| Compound | Case | Functional | Shortest B-Ir distance from the solute [Å] | Bader charge of the B solute [e] | Voronoi volume of the B solute [Å³] |
|---|---|---|---|---|---|
| fcc Ir Σ5 (001) twist grain boundary containing B | ground-state solute position, one solute per 0.74 nm² of boundary | r²SCAN | 2.10 | 0.35 | 9.7 |